Calculated properties

CCSD(T)//ωB97X-D3(BJ) run on fragmentation of gaseous CrO₂Cl(NH₂) into CrO₂Cl and NH₂⁻ upon electron capture (remark: not checked against measurements; some of this molecule's thresholds have a large triples correction; spin-contaminated) finished: minimum energy thermochemically required for the reaction at 0 K = 2.72 eV
rev-vdW-DF2 run on bare Mo(110) substrate, ordered monolayer of the phosphonic acid C11H25O3P (R-PO(OH)2 → RPO3H* + ½ H2, R = undecyl) (remark: this kind of calculation missed its lab check) finished: SAM packing density with the lowest energy per adsorbate (3.58 vs 4.09 vs 4.77) = 4.77 molecules/nm²